Simulation summary

[rev-vdW-DF2] H5NCl2 [Imm2, No. 44], shear strain of +1.8% between the [010] and [001] directions: strain energy = 0.038 meV/atom, stress in shear = 0.044 GPa
[r²SCAN-L] MgCu2ZnO4 [Pmm2], Pmm2 order with 67% unlike pairs: N(E) within ~0.4 eV of EF = 0.414 states/eV per atom
[DFT-HSE06] Ni2Co4Al3 [P-3m1, No. 164], at the lattice parameters of Ti2Co4Al3: net spin moment = 0.91 Bohr magnetons per atom
[PBEsol+DMFT] HfTa3V4 [Cmmm, No. 65]: highest long-lived on-site d-electron moment in the paramagnetic (PM) phase = 0.675 μB, largest unscreened (instantaneous) d-shell local moment = 1.980 μB, m*/m_band = 1.447